First-principles data

splitting of MoO(C2H5)F3* into co-products MoOF3* and C2H5* on the (110) face of molybdenum by r²SCAN+rVV10//rev-vdW-DF2 (remark: the same calculation in rev-vdW-DF2 missed its lab check) → activation barrier from the adsorbed reactant 0.52 eV
hydroxylated α-cristobalite SiO2(101) (single silanols, 4.9 OH/nm²), band of the rock of CH3 bonded to Si (the highest in wavenumber of 4 such; one mode per cell) at the reacting site after the step O-H* + SiMe3Cl → O-SiMe2Cl* + CH4, cell area 1.6 nm² by DFT-PBEsol (remark: not checked against measurements; the product may have lower forms) → infrared intensity (per cell, field normal to the surface) 4.4 km/mol